Computed values

Crystal & Symmetry & System & Theory & Remark & Result \\
\hline
YLuBiO2 & Cmmm & 1 + 1 superlattice & LAK & - & energy of formation -2.9 eV per atom \\
Mg2Cd2SSe3 & Cm, no. 8 & - & revM11 & - & calculated band gap 6.9 eV \\
BaHOCl & P63mc, no. 186 & - & PBEsol+D3(BJ) & doubtful & hole mass (harmonic mean over directions) 3.859 m_e \\
MnCoFe2 & P4/mmm, no. 123 & 3 + 3 superlattice & PET-OMat-S (machine-learned potential) & - & volume 11 Å³ per atom \\
Mn2SSe2 & - & 2D form, two layers, parallel, Se over S & DFT (r2SCAN) & - & density of states within about 0.2 eV of the Fermi level 0.254 states/eV per atom; spin polarisation near the Fermi level 99.98 %; largest spin moment on one atom 4.021 μB \\
Hf2CoPd & Amm2, no. 38 & - & DFT-PBEsol & - & volume 17 Å³ per atom \\
MoFe3 & Cmcm, no. 63 & - & DFT (r2SCAN) & doubtful & net moment 1.7 μB per atom \\
CoSeS & Pmn21, no. 31 & - & DFT-PBEsol & - & calculated band gap 0.0 eV \\